- monoclinic Co2Al9(101)/cubic Li2O(111): r2SCAN+rVV10 shortest film–substrate distance 1.81 Å, interface dipole 2.90 eV
- Fm-3m GdSb(100) on Fd-3m TiW(100) [bcc (100)]: r2SCAN+rVV10 work per unit area to separate the interface into two free surfaces 2.69 J m-2, shortest film–substrate distance 2.92 Å, contact potential 0.27 eV